Computed values

tetragonal Ba-Au-In-Bi compound BaAu<sub>2</sub>InBi(100) surface (space group I-4m2, No. 119), 4.7 Å thick film by HISS+SOC (remark: doubtful: it includes the strain energy of another functional's geometry) -> specific surface energy 0.55 J/m²
CsIO3 (space group Pmn21), (110) surface, 15.0 Å film by LDA -> E<sub>vac</sub> − E<sub>CBM</sub> 2.64 eV
Y4Ag (space group I4/mmm), neutral Ag vacancy, 25-atom cell, Ag-rich by MACE-MPA-0 (machine-learned potential) -> defect formation enthalpy ΔH<sub>f</sub> 1.30 eV
tetragonal strontium rhodium palladium germanide (Sr<sub>2</sub>Rh<sub>3</sub>PdGe<sub>4</sub>) (space group P-4m2, No. 115), neutral H interstitial defect (H<sub>i</sub>), 30-atom supercell by v2-sregTM -> D(E) averaged from about 0.4 eV below to about 0.4 eV above E<sub>F</sub> 0.588 states/eV per atom
cubic Nb-Ni-Au compound Nb<sub>6</sub>NiAu (space group Pm-3, No. 200) by LDA -> D(E) averaged from about 0.4 eV below to about 0.4 eV above E<sub>F</sub> 1.180 states/eV per atom
tetragonal strontium magnesium palladium phosphide (SrMgPd<sub>5</sub>P<sub>2</sub>) (space group P4/mmm, No. 123), neutral interstitial Mg (Mg<sub>i</sub>), 36-atom supercell by PBEsol -> D(E) averaged from about 0.4 eV below to about 0.4 eV above E<sub>F</sub> 0.298 states/eV per atom
monoclinic Au-Sn compound Au<sub>9</sub>Sn (space group C2/m, No. 12) by HSE06 (remark: doubtful: it includes the strain energy of another functional's geometry) -> formation energy per atom -0.01 eV atom⁻¹
triclinic Al<sub>2</sub>ZnSe<sub>3</sub>Te (space group P1, No. 1), neutral vacant Te site (Va<sub>Te</sub>), 35-atom supercell by HSE06 -> calculated largest gap near E<sub>F</sub> 2.771 eV, calculated HOMO-LUMO energy gap ΔE<sub>HL</sub> 2.771 eV
Fe-Co-Ni compound Fe<sub>3</sub>CoNi, film with its surfaces parallel to the (11-20) planes, thickness ≈ 7 Å by PBEsol (remark: not the ground state) -> vacuum work function 4.21 eV
trigonal Mg-Sc-Ir-Ga compound MgScIr<sub>2</sub>Ga<sub>2</sub> (space group P-3m1, No. 164) by HSE12 -> calculated bandgap 0.00 eV
cubic Ir-Pt-Cu-Al compound IrPtCuAl (space group F-43m, No. 216), Pt-site Fe (Fe<sub>Pt</sub>), substitution level 1/8 by r²SCAN+rVV10 -> energy of substitution 1.28 eV
monoclinic Mg-Au-Ga compound Mg<sub>2</sub>AuGa<sub>2</sub> (space group C2/m, No. 12), Mg-site Ag (Ag<sub>Mg</sub>) (9-fold site), substitution level 1/12 by HSE06 (remark: doubtful: it includes the strain energy of another functional's geometry) -> energy of substitution 0.69 eV
orthorhombic Nb-W-Co-Ag compound Nb<sub>2</sub>WCo<sub>4</sub>Ag (space group Pmmm, No. 47) by BEEF-vdW -> D(E) averaged from about 0.4 eV below to about 0.4 eV above E<sub>F</sub> 0.979 states/eV per atom
tetragonal iron silicide (Fe<sub>7</sub>Si) (space group I4/mmm, No. 139) by PBEsol -> K<sub>0</sub> 213 GPa
tetragonal silver zinc tin sulfide (Ag<sub>2</sub>ZnSnS<sub>4</sub>) (space group I-42m, No. 121), S-site O (O<sub>S</sub>), substitution level 1/16 by HSE06 -> calculated largest gap near E<sub>F</sub> 1.208 eV, calculated HOMO-LUMO energy gap ΔE<sub>HL</sub> 1.208 eV
tetragonal niobium molybdenum oxide (NbMoO<sub>4</sub>) (space group I-4m2, No. 119), (100)-oriented surface, 7.9 Å thick film by PBEsol -> vacuum work function 3.85 eV
Ta-Nb-Co compound TaNb<sub>2</sub>Co<sub>9</sub>, film with its surfaces parallel to the (0001) planes, ~12 Å thick, indexed on the ordered crystal's axes by PBEsol -> net magnetic moment μ 0.47 μB per atom
triclinic CaSbO<sub>4</sub> (space group P-1, No. 2), O-site Cl (Cl<sub>O</sub>) (site 2 of 4), substitution level 1/16 by DD-PBE0 (remark: doubtful) -> calculated largest gap near E<sub>F</sub> 2.564 eV
orthorhombic Pd-Au-Al compound PdAu<sub>4</sub>Al (space group Amm2, No. 38) by EAM (force field) (remark: without LO-TO splitting) -> ω<sub>max</sub>(Γ) 221 cm-1
orthorhombic copper tin telluride (Cu<sub>2</sub>SnTe<sub>3</sub>) (space group Imm2, No. 44), (010)-oriented surface, 12.9 Å thick film by r2SCAN -> specific surface energy 0.30 J/m²
Heusler-type Mn<sub>3</sub>Si, neutral vacant Si site (Va<sub>Si</sub>), supercell of 32 atoms, under manganese-rich conditions by LDA (remark: doubtful: it includes the strain energy of another functional's geometry) -> defect formation enthalpy ΔH<sub>f</sub> 4.46 eV
molybdenum aluminum antimonide (MoAlSb), film with its surfaces parallel to the (100) planes, thickness ≈ 9 Å by vdW-DF3-opt1 -> vacuum work function 4.56 eV
tetragonal Ta-Rh compound Ta<sub>4</sub>Rh (space group I4/m, No. 87) by HSE06 -> calculated bandgap 0.00 eV
monoclinic Sr-Mg-Cu compound SrMg<sub>3</sub>Cu (space group P2<sub>1</sub>/m, No. 11) by r2SCAN -> length of lattice vector a 5.839 Å, cell parameter along the b axis 6.130 Å, unit-cell parameter c 7.472 Å
orthorhombic Au-Al compound Au<sub>3</sub>Al<sub>2</sub> (space group Pnma, No. 62) by HSE06 (remark: doubtful: it includes the strain energy of another functional's geometry) -> formation energy per atom -0.35 eV atom⁻¹
Na4HF3 (space group Pm-3m), Ca substituting for Na (next to 4 F and 2 H), 1 in 16 by r²SCAN+D3(BJ)-ATM (remark: doubtful) -> total spin magnetic moment of the cell 0.001 μ_B, maximum atom-resolved spin moment 0.000 μ_B
orthorhombic Cd<sub>3</sub>CaO<sub>2</sub>S<sub>2</sub> (space group Pmm2, No. 25) by HSE06 -> average nearest-neighbor distance for cadmium atoms 2.224 Å
cubic iridium indium boride (Ir<sub>3</sub>InB) (space group Pm-3m, No. 221) by LDA -> D(E) averaged from about 0.4 eV below to about 0.4 eV above E<sub>F</sub> 0.414 states/eV per atom
orthorhombic copper indium telluride (CuInTe<sub>2</sub>) (space group Pmn2<sub>1</sub>, No. 31), Cu-site Cd (Cd<sub>Cu</sub>), substitution level 1/8 by r2SCAN -> length of lattice vector a 4.470 Å, cell parameter along the b axis 8.937 Å, unit-cell parameter c 6.270 Å, mean dopant–neighbour distance over the 4 closest atoms 2.841 Å, change in cell volume per atom 2.799 %
trigonal cesium lithium iridium bromide (Cs<sub>2</sub>LiIrBr<sub>6</sub>) (space group P-3m1, No. 164), (11-20)-oriented surface, 14.9 Å thick film by HSE06 -> E<sub>vac</sub> − E<sub>CBM</sub> 3.12 eV
triclinic MoW<sub>3</sub>S<sub>3</sub>Te<sub>5</sub> (space group P1, No. 1), neutral vacant W site (Va<sub>W</sub>) (site 1 of 3), 24-atom supercell, referenced to the pure elements by r²SCAN+rVV10 -> defect formation enthalpy ΔH<sub>f</sub> 2.98 eV
cubic iron gallium nitride (Fe<sub>7</sub>GaN<sub>2</sub>) (space group Fm-3m, No. 225), neutral vacant N site (Va<sub>N</sub>), 40-atom supercell by r2SCAN (remark: doubtful) -> total spin magnetic moment of the cell 72.12 μ_B